Calculated properties

tetragonal ZnIn2SnP4 (I-4), temperature: 300
functional: r²SCAN
c-axis phonon thermal conductivity κph at T = 300 K (Boltzmann transport equation, r²SCAN meta-GGA): 38.22 W/m-K

orthorhombic AlSiCN (Pmn21), temperature: 300
functional: r2SCAN+rVV10
c-axis phonon thermal conductivity κph at T = 300 K (Boltzmann transport equation, r²SCAN meta-GGA): 240.49 W/m-K